DFT results

With r²SCAN+rVV10, we obtain for the reaction Si-N + CH3OH → Si-OCH3 + H-N of one molecule with one Si-N bond in hydrogenated amorphous silicon carbonitride (a-SiCN:H, 39 at.% H, Si₃₆N₂₂C₂₈H₅₄ cell) (at one 1.75 Å bond picked for a low transition state, with the attacked Si bonded to 1 H and 3 N, and the leaving N to 3 Si at angles of 113° and 122° to the bond, with the molecule beside it, before it reacts) (remark: the glass is a bond-switching model) a Si(attacked)–N(leaving) distance of 1.75 Å, a distance between the attacked Si and the O of the molecule of 5.36 Å, a distance between the O of the molecule and the transferred H of 0.97 Å and a r(leaving N···transferred H) of 5.90 Å. Calculations on the reaction Si-N + HF → Si-F + H-N of one molecule with one Si-N bond in amorphous-phase Si₂N₂O (at one 1.73 Å bond picked for a low transition state, with the attacked Si bonded to 3 O and 1 N, and the leaving N to 3 Si at angles of 116° and 123° to the bond, with the molecule beside it, before it reacts) with r²SCAN+rVV10 (remark: a learned potential made the glass) yield a Si(attacked)–N(leaving) distance of 1.73 Å, a distance between the attacked Si and the F of the molecule of 3.32 Å, a distance between the F of the molecule and the transferred H of 1.01 Å and a r(leaving N···transferred H) of 2.64 Å. With r²SCAN+rVV10, we obtain for the reaction Si-N + NH3 → Si-NH2 + H-N of one molecule with one Si-N bond in amorphous SiOCN with 11% H (modelled as Si40O40N18C10H14) (at one 1.77 Å bond picked as typical, with the attacked Si bonded to 1 O and 3 N, and the leaving N to 3 Si at angles of 119° and 122° to the bond, in the product) (remark: the glass is a bond-switching model) a Si(attacked)–N(leaving) distance of 2.71 Å, a distance between the attacked Si and the N of the molecule of 1.72 Å, a distance between the N of the molecule and the transferred H of 3.32 Å and a r(leaving N···transferred H) of 1.02 Å. With r²SCAN+rVV10, we obtain for the reaction Si-N + HF → Si-F + H-N of one molecule with one Si-N bond in amorphous Si4O5N2 (at one 1.84 Å bond picked for a low product, with the attacked Si bonded to 3 O and 1 N, and the leaving N to 3 Si at angles of 110° and 142° to the bond, with the molecule beside it, before it reacts) (remark: a learned potential made the glass) a Si(attacked)–N(leaving) distance of 1.87 Å, a distance between the attacked Si and the F of the molecule of 2.30 Å, a distance between the F of the molecule and the transferred H of 0.99 Å and a r(leaving N···transferred H) of 3.42 Å.